DFT results

## bulk Cu (space group Fm-3m), etch reaction Cu(s) + HCl(g) + PF3(g) → CuCl(PF3)(g) + 0.5 H2(g)
r2SCAN+rVV10 results
total reaction energy per atom removed: 0.39 eV

## fluorinated α-Al2O3(0001), with 15.3 F per nm², reaction Al* + 3 F* + 2 PMe3(g) → Al vacancy + AlF3(PMe3)2(g) at a top Al atom (originally bonded to 3 O and 3 F), 1.37 nm² cell
HSE06-D3(BJ)//r2SCAN+rVV10 results
remark: not checked against measurements
total reaction energy per atom removed: 2.30 eV

## bare bixbyite In₂O₃(111) surface, reaction In* + 3 HCl(g) + 2 PMe3(g) → In vacancy holding 3 H + InCl3(PMe3)2(g) at a top In atom (originally bonded to 5 O), 1.78 nm² cell
RPBE//r2SCAN+rVV10 results
remark: not checked against measurements
total reaction energy per atom removed: -3.10 eV

## HfF₄(100) with a single extra HfF₄ formula unit, reaction Hf* + 4 F* + 3 SiCl4(g) → HfFCl3(g) + 3 SiFCl3(g) at the added Hf atom (originally bonded to 6 F), 1.52 nm² cell
HSE06-D3(BJ)//r2SCAN+rVV10 results
remark: r2SCAN+rVV10 missed its lab check on which materials etch
total reaction energy per atom removed: 0.76 eV

## fluorinated ZnO(101̄0) in the wurtzite structure, 11.9×10¹⁴ F/cm², reaction Zn* + 2 F* + 2 CH3OH(g) → Zn vacancy + Zn(OCH3)2(g) + 2 HF(g) at a top Zn atom (originally bonded to 4 F and 1 O), 1.34 nm² cell
HSE06-D3(BJ)//r2SCAN+rVV10 results
remark: r2SCAN+rVV10 missed its lab check on which materials etch; the surface is metastable, as it has a lower form
total reaction energy per atom removed: 3.36 eV

## chlorinated (1̄11) facet of m-HfO₂ carrying 9.2 Cl per square nanometre, reaction Hf* + 4 Cl* + HI(g) → Hf vacancy + HfCl3I(g) + HCl(g) at a top Hf atom (originally bonded to 4 O and 3 Cl), 1.31 nm² cell
rev-vdW-DF2//r2SCAN+rVV10 results
remark: r2SCAN+rVV10 missed its lab check on which materials etch; includes the strain of a crowded layer; may include a rearrangement of the surface
total reaction energy per atom removed: 0.94 eV

## β-ZrF4(100) with one added ZrF4 unit, reaction Zr* + 4 F* + 3 H(Me2amd)(g) → ZrF(Me2amd)3(g) + 3 HF(g) (Me2amd = N,N'-dimethylacetamidinate) at the added Zr atom (originally bonded to 6 F), 1.54 nm² cell
RPBE//r2SCAN+rVV10 results
remark: r2SCAN+rVV10 missed its lab check on which materials etch
total reaction energy per atom removed: 2.40 eV

## TiO₂ bulk (space group P42/mnm), etch reaction TiO2(s) + 4 Hhfac(g) → Ti(hfac)4(g) + 2 H2O(g)
HSE06-D3(BJ)//r2SCAN+rVV10 results
remark: only r2SCAN+rVV10 has a lab check's verdict
total reaction energy per atom removed: 0.62 eV

## SrF₂(111) surface, reaction Sr* + 2 F* + SiH4(g) → Sr vacancy + SrHF(g) + SiH3F(g) at a top Sr atom (originally bonded to 7 F), 1.29 nm² cell
HSE06-D3(BJ)//r2SCAN+rVV10 results
remark: r2SCAN+rVV10 missed its lab check on which materials etch
total reaction energy per atom removed: 7.75 eV

## clean β-Ga₂O₃(010) surface, reaction Ga* + 3 Hacac(g) → Ga vacancy holding 3 H + Ga(acac)3(g) at a top Ga atom (originally bonded to 3 O), 1.37 nm² cell
HSE06-D3(BJ)//r2SCAN+rVV10 results
remark: r2SCAN+rVV10 missed its lab check on which materials etch; the surface is metastable, as it has a lower form
total reaction energy per atom removed: -3.80 eV

## GaF3(01-12) at its sixfold site, reaction Ga* + 3 F* + 2 Hhfac(g) → Ga vacancy + GaF(hfac)2(g) + 2 HF(g) at a top Ga atom (originally bonded to 6 F), 2.01 nm² cell
RPBE//r2SCAN+rVV10 results
remark: r2SCAN+rVV10 missed its lab check on which materials etch
total reaction energy per atom removed: 1.68 eV

## bulk AlF3 (space group R-3c), etch reaction AlF3(s) + 3 Hacac(g) → Al(acac)3(g) + 3 HF(g)
RPBE//r2SCAN+rVV10 results
remark: only r2SCAN+rVV10 has a lab check's verdict
total reaction energy per atom removed: 1.61 eV

## amorphous HfF4, reaction Hf* + 4 F* + Si(CH3)3(OCH3)(g) → Hf vacancy + HfF3(OCH3)(g) + SiF(CH3)3(g) at a top Hf atom (originally bonded to 6 F), 1.39 nm² cell
ωB97M-V//r2SCAN+rVV10 results
remark: r2SCAN+rVV10 missed its lab check on which materials etch; one site of one small amorphous model
total reaction energy per atom removed: 2.87 eV

## InF₃ bulk (space group R-3c), etch reaction InF3(s) + 2 CO(g) → InF3(CO)2(g)
rev-vdW-DF2//r2SCAN+rVV10 results
remark: only r2SCAN+rVV10 has a lab check's verdict
total reaction energy per atom removed: 2.12 eV

## NiF₂ bulk (space group P42/mnm), etch reaction NiF2(s) + 2 HCl(g) → NiCl2(g) + 2 HF(g)
rev-vdW-DF2//r2SCAN+rVV10 results
remark: only r2SCAN+rVV10 has a lab check's verdict
total reaction energy per atom removed: 1.32 eV

## LaF₃(0001) surface, reaction La* + 3 F* + HBr(g) → La vacancy + LaF2Br(g) + HF(g) at a top La atom (originally bonded to 9 F), 1.33 nm² cell
rev-vdW-DF2//r2SCAN+rVV10 results
remark: r2SCAN+rVV10 missed its lab check on which materials etch
total reaction energy per atom removed: 5.33 eV

## surface-fluorinated monoclinic ZrO₂(1̄11) (F coverage: 18.0 atoms/nm²), reaction Zr* + 4 F* + 3 HBr(g) → Zr vacancy + ZrFBr3(g) + 3 HF(g) at a top Zr atom (originally bonded to already come out onto the surface, 6.4 Å from its site, and has 6 F), in a rebuilt form of the surface, 1.33 nm² cell
RPBE//r2SCAN+rVV10 results
remark: r2SCAN+rVV10 missed its lab check on which materials etch; the surface has many rebuilt forms, and lower ones may exist; the surface is metastable, as it has a lower form
total reaction energy per atom removed: 1.60 eV

## LaCl₃(101̄0) surface, reaction La* + 3 Cl* + CO(g) → La vacancy + LaCl3(CO)(g) at a top La atom (originally bonded to 8 Cl), 1.96 nm² cell
rev-vdW-DF2//r2SCAN+rVV10 results
remark: not checked against measurements
total reaction energy per atom removed: 4.01 eV

## bulk Mo (space group Im-3m), etch reaction Mo(s) + Hhfac(g) → Mo(hfac)(g) + 0.5 H2(g)
r2SCAN+rVV10 results
total reaction energy per atom removed: 4.06 eV

## ScF₃(100) (6-fold coordinated site), reaction Sc* + 3 F* + 2 HI(g) → Sc vacancy + ScFI2(g) + 2 HF(g) at a top Sc atom (originally bonded to 6 F), 1.62 nm² cell
HSE06-D3(BJ)//r2SCAN+rVV10 results
remark: r2SCAN+rVV10 missed its lab check on which materials etch; includes a rearrangement of the surface; the vacancy's form may be peculiar to r2SCAN+rVV10
total reaction energy per atom removed: 5.29 eV

## CoCl₂ bulk (space group R-3m), etch reaction CoCl2(s) + Hacac(g) → CoCl(acac)(g) + HCl(g)
rev-vdW-DF2//r2SCAN+rVV10 results
remark: only r2SCAN+rVV10 has a lab check's verdict
total reaction energy per atom removed: 1.58 eV

## bulk Co (space group P63/mmc), etch reaction Co(s) + 4 CO(g) → Co(CO)4(g)
rev-vdW-DF2//r2SCAN+rVV10 results
remark: only r2SCAN+rVV10 has a lab check's verdict
total reaction energy per atom removed: -2.30 eV

## BaF₂(111) surface, reaction Ba* + 2 F* + Sn(acac)2(g) → Ba vacancy + BaF(acac)(g) + SnF(acac)(g) at a top Ba atom (originally bonded to 7 F), 1.48 nm² cell
rev-vdW-DF2//r2SCAN+rVV10 results
remark: r2SCAN+rVV10 missed its lab check on which materials etch
total reaction energy per atom removed: 5.03 eV

## NiCl2(10-14), reaction Ni* + 2 Cl* + 2 THF(g) → Ni vacancy + NiCl2(THF)2(g) at a top Ni atom (originally bonded to 5 Cl), 1.44 nm² cell
r2SCAN+rVV10 results
remark: not checked against measurements
total reaction energy per atom removed: 1.40 eV